compound	space group	theory	result
KCr$_2$ThO$_8$	C2, No. 5	r2SCAN+U	μ$_{0M}$ 0.053 T; spin polarisation at the Fermi level 100 %
C6H4BrClO	P21/c	r2SCAN+rVV10	b-axis electron effective mass 3.0 m₀; effective mass of electrons in the [101] direction 4.1 m₀; effective mass of electrons at an angle of 17° to [10−1] 6.5 m₀
KMo(BO3)2	R-3	r2SCAN+U shifted to the HSE06 gap	theoretical excess of the optical onset over the energy gap 0.43 eV; direct optical absorption onset E$_{onset}$ at 10 μm⁻¹ 2.19 eV; α$_{dir}$(589 nm) 0.99 per μm; η$_{max}$ of an ideal 0.5 μm thick solar cell (direct transitions only) 14.8 %
La$_2$RuAu	Amm2, No. 38	r²SCAN	bulk modulus 65 GPa
Y$_4$N$_2$Te$_3$	Pnna, No. 52	r2SCAN+rVV10	yttrium 4d occupation number per atom 1.6; yttrium 4d band centre (filled states only, valence band top at zero) -2.39 eV; nitrogen 2p occupation number per atom 4.1; nitrogen 2p band centre (filled states only, valence band top at zero) -2.18 eV; tellurium 5s occupation number per atom 1.7; tellurium 5s band centre (filled states only, valence band top at zero) -10.44 eV
Ca4Au3Sb	I4/mmm	r²SCAN	formation enthalpy -0.90 eV/atom
CuNiI$_4$	C2, No. 5	r2SCAN+U+rVV10	formation enthalpy -0.11 eV/atom
Bi$_2$TeO$_6$	P2$_1$/c, No. 14	r²SCAN	mean Bader basin volume V$_{Bader}$ of Bi 21.1 Å3; mean Bader basin volume V$_{Bader}$ of Te 8.3 Å3; mean Bader basin volume V$_{Bader}$ of O 15.5 Å3
SrZn2	P63/mmc	r²SCAN	principal EFG component V$_{zz}$ at the Sr site 1.26 ×10²¹ V/m²; quadrupole asymmetry parameter for strontium 0.00; modulus of the strontium nuclear quadrupole coupling e²Qq/h 9.27 MHz; max. NQR freq. (Sr) 1.55 MHz
MgAu$_2$In	Pmmn, No. 59	r²SCAN	unscreened Drude plasma energy 7.33 eV; minimum unscreened plasma energy over polarizations 7.03 eV; energy of the lowest plasmon mode 11.05 eV; −ε′/ε″ (633 nm) 1.0; solar-weighted absorptance of an optically thick sample 20 %; visible light transmission (VLT) through a 10 nm film 17 %
CsAs4F13	I-4	HSE06	theoretical band gap E$_g$ 6.86 eV
CaMgAg$_4$In$_2$	R-3m, No. 166	r²SCAN	absorption cross section per unit volume of a small sphere in water from 400 to 700 nm 17 μm²/μm³; absorption cross section per unit volume of a small sphere in water from 700 to 1350 nm 4.5 μm²/μm³